Computed values

Crystal & Space group & Case & experiment & Theory & Remark & Result \\
\hline
Zn$_{6}$VHf & P4/mmm, no. 123 & - & - & r2SCAN & - & density of states N(E) averaged over approximately E$_{F}$ ± 0.4 eV 0.501 states/eV per atom \\
TaMo2N3 & Pmm2 & neutral Mo-on-Ta antisite, 24-atom cell & - & rev-vdW-DF2 & - & density of states N(E) averaged over approximately E$_{F}$ ± 0.4 eV 0.474 states/eV per atom \\
VHfS$_{4}$ & - & 2D sheet & - & PBE & - & density of states N(E) averaged over approximately E$_{F}$ ± 0.4 eV 0.428 states/eV per atom; spin polarisation near the Fermi level 84.40 %; max. atomic spin moment m$_{s}$ 1.016 μ_B \\
Ir3Te4Se4 & P-1 & neutral Se interstitial, 33-atom cell & - & r2SCAN & - & density of states N(E) averaged over approximately E$_{F}$ ± 0.4 eV 0.429 states/eV per atom \\
WVS2Se2 & P3m1, #156 & P-for-S substitution (P_{S}) (next to 3 W), 1 in 8 & - & r²SCAN+D3(BJ) & - & density of states N(E) averaged over approximately E$_{F}$ ± 0.4 eV 0.266 states/eV per atom; spin polarisation near the Fermi level -16.40 %; total spin magnetic moment of the cell 3.993 μ_B; max. atomic spin moment m$_{s}$ 1.071 μ_B \\
Al$_{5}$Co$_{2}$ & P6$_{3}$/mmc, no. 194 & - & - & AM05 & doubtful: the average over energy may be far from the value at the Fermi level itself, and can even change the other way & density of states N(E) averaged over approximately E$_{F}$ ± 0.4 eV 0.286 states/eV per atom \\
MoWTa$_{2}$S$_{8}$ & Pmm2, no. 25 & neutral tantalum vacancy defect (site 2 of 2), 24-atom cell & - & PBE+D3(BJ) & - & density of states N(E) averaged over approximately E$_{F}$ ± 0.4 eV 0.532 states/eV per atom \\
L12 Pd3Fe & Pm-3m & - & ordered moment 2.7 μB (Cu3Au type, for Fe) & AM05 & - & density of states N(E) averaged over approximately E$_{F}$ ± 0.4 eV 0.991 states/eV per atom; spin polarisation near the Fermi level -45.44 %; max. atomic spin moment m$_{s}$ 3.210 μ_B \\
CoNi2Sn2S2 & C2/m & - & - & r2SCAN & - & density of states N(E) averaged over approximately E$_{F}$ ± 0.4 eV 0.367 states/eV per atom; spin polarisation near the Fermi level -18.22 %; max. atomic spin moment m$_{s}$ 1.107 μ_B \\
Si$_{2}$CGe & R3m, no. 160 & substitutional antimony on the germanium site, 1 in 7 & - & r2SCAN & - & density of states N(E) averaged over approximately E$_{F}$ ± 0.4 eV 0.203 states/eV per atom \\
TaTi2SnSe8 & P2/m & neutral Se vacancy (site 3 of 4), 24-atom cell & - & r2SCAN & - & density of states N(E) averaged over approximately E$_{F}$ ± 0.4 eV 0.486 states/eV per atom \\
MnB$_{2}$ (manganese diboride) & P6/mmm, no. 191 & neutral boron vacancy defect, 24-atom cell & - & PBEsol & - & density of states N(E) averaged over approximately E$_{F}$ ± 0.4 eV 0.342 states/eV per atom; total spin magnetic moment of the cell 0.000 μ_B; max. atomic spin moment m$_{s}$ 2.029 μ_B \\